| Crystal | Symmetry | System | Method | Calculated E$_g$ [eV] | lab value |
|---|---|---|---|---|---|
| Sb2 Te3 | R$\bar{3}$m, rhombohedral | atomically thin sheet, 3 layers | HSE06 | 0.4 | bulk Sb2 Te3 (rhombohedral, R-3m): band gap = 0.3 eV |
| Be2 I1 P1 | R3m, rhombohedral | atomically thin sheet, 1 layer | r²SCAN+D3(BJ)-ATM | 2.0 | - |
| Ge1 S1 Sb2 Te3 | R3m, rhombohedral | atomically thin sheet, 2 layers | HSE06 | 0.3 | - |
| Al1 Mo3 | Immm, orthorhombic | (010) face, 4.4 Å film | PW91 | 0.0 | bulk Al1 Mo3 (A15, Pm-3n): band gap = 0 eV (a metal, no gap) |
| C1 N1 Nb2 | C2/m, monoclinic | (100) face, 13.4 Å film | r²SCAN+rVV10 | 0.0 | - |
| Al4 Cu1 Pt1 | R$\bar{3}$m, rhombohedral | (11$\bar{2}$0) face, 4.1 Å film | r2SCAN | 0.0 | - |
| Ag1 Cu2 Ni1 | I$\bar{4}$m2, tetragonal | - | r²SCAN+rVV10 | 0.0 | - |
| As5 Ga3 In2 | R3m, rhombohedral | (11$\bar{2}$0) face, 8.2 Å film | r²SCAN+D3(BJ) | 1.3 | Ga0.6In0.4As (alloy, F-43m): band gap = 0.9 eV (polycrystal, direct, n-type, extrapolated to 0 K, optical absorption) |